crystal	case	functional	remark	result
amorphous HfO2 with 6.7 OH per nm²	reaction SiH3(nBu) → SiH2(nBu)* + H* (with one of the surface's OH pulled off it and onto the Si in the product's settled form, so that the unit has no bond to the surface; SiH3(nBu) = butylsilane), 1.19 nm² cell	optB88-vdW//r2SCAN+rVV10	not checked against measurements; a product has no bond to the surface, and might desorb; one patch of a glass that a learned potential made	ΔE_rxn (separated reactants → adsorbed products, surface annealed) -0.30 eV
amorphous SiO2 surface bearing 4.1 OH groups per nm²	reaction O-[C3H9Si]* + Co(iPr-amd)2 → O-Co(iPr-amd)* + [C3H9Si]iPr-amd (Co(iPr-amd)2 = bis(N,N'-diisopropylacetamidinato)cobalt) at a full inhibitor layer of (dimethylamino)trimethylsilane (bound by SiMe3(NMe2) + H* → SiC3H9* + C2H7N; 2.8 per nm²), less one molecule per cell,, 1.45 nm² supercell	HSE06-D3(BJ)//r2SCAN+rVV10	not checked against measurements; one patch of a glass that a learned potential made; the slab has a lower form	reaction energy with the products still adsorbed, referenced to the separated reactants 1.74 eV